First-principles data

r2SCAN predicts that trigonal Ni<sub>5</sub>Cu<sub>3</sub>In<sub>4</sub> [P3m1] (at 16 GPa) has a change in volume of -8.537 %.